DFT results

crystal; space group; case; functional; result
Ba4YBi2TaO12; P2/m; gap: HSE06, wavelength: 589, thickness: 500; DFT (r2SCAN); theoretical Kane energy at the minimum direct band gap 0.63 eV
BaCuO2; Cmcm; -; r2SCAN+U; "theoretical Kane energy at the minimum direct band gap 0.04 eV; theoretical absorption onset offset E_onset − Eg 0.07 eV; refractive-index anisotropy at 589 nm 0.984; 589 nm refractive index 2.13"